Task: estimate the LAK on r²SCAN geometries result for an In atom (with a share of the trapped electrons; neighbours O at 2.05, 2.20 and 2.29 Å; H at 1.79 Å; nearest metal In at 2.85 Å; 1.79 Å from the defect) at an O vacancy holding one H (charge -1; as H on metal; the missing O was bonded to 3 In; nearest metals In at 1.9 Å, In at 1.9 Å, In at 2.0 Å, Zn at 2.9 Å and Ga at 3.5 Å) in amorphous InGaZnO4 (cooled at 3 K/ps) (remark: such values missed their lab check, which had only other elements; a learned potential made the glass; metals trap two of the electrons, and in HSE06 such forms are almost never as stable as charge +1; includes a lasting rearrangement of the glass).
Answer: ¹¹⁵In quadrupolar coupling constant C_Q 208 MHz and asymmetry parameter of the nuclear quadrupole interaction 0.63